DFT results

With WC, we obtain for theta-Al2O3 in C2/m a formation energy from the elements of -3.17 eV per atom. Experimentally, Al2O3 (χ) has a formation enthalpy of -3.44 eV/atom (298 K). With DFT-PBEsol, we obtain for the (010) surface of Fe3Co2 in Fmmm (7.9 Å film) (remark: doubtful) a net spin moment of 2.31 μB per atom. Calculations on SnPbO<sub>2</sub> in Pmma, orthorhombic with r²SCAN+rVV10 yield a lattice parameter a of 5.499 angstrom, a unit cell dimension b of 5.492 angstrom, a cell parameter along the c axis of 4.972 angstrom, a calculated density of 7.917 g cm⁻³, an average nearest-neighbor distance ⟨d<sub>NN</sub>⟩ of 2.234 angstrom and an average spacing between adjacent layers of 4.972 angstrom. Calculations on a free-standing 2D crystal of ordered SnS<sub>1.75</sub>Se<sub>0.25</sub> in Cm, monoclinic (2 layers thick) with r²SCAN+rVV10 (remark: doubtful) yield a VBM depth below vacuum of 6.71 eV. With DFT-PBEsol, we obtain for the orthorhombic PdGe(001) surface (slab thickness = 6.2 Å) a surface energy of 1.41 J/m2. With SevenNet-0 (machine-learned potential), we obtain for neutral gallium on the antimony site (GaSb) (next to 1 Ga and 3 In) in CuPt-ordered In<sub>0.5</sub>Ga<sub>0.5</sub>Sb (28-atom host supercell, chemical potentials taken from the elemental phases) a formation energy E<sub>f</sub> of 0.69 eV. Calculations on Fe2Ni3Zn in P4/mmm with PET-OMat-S (machine-learned potential) yield a formation energy from the elements of -0.11 eV per atom. With PBE+D3(BJ), we obtain for a (110) surface slab of GaP (~10 Å thick, outermost P replaced by N) a VBM depth below vacuum of 4.88 eV.